Computed values

crystal  case  method  remark  Burstein–Moss shift ΔE_BM (undoped host, rigid bands, same electron concentration) [eV]  optical mass m_opt of the unperturbed host bands filled to the same electron concentration [m₀]  unscreened Drude plasma frequency of the pure host with equivalent rigid-band electron doping [eV]
Zn2SnO4 (P4122) with Sb at 3.12% of the Zn positions and a dopant density of 7.7×10^20 cm^-3  neutral dopants periodically arranged on sites of symmetry 2 with 4-fold oxygen coordination, undoped lattice constants from r2SCAN, SOC omitted  DFT (r2SCAN)  the same calculation in HSE06 missed its lab check  0.963  0.399  1.63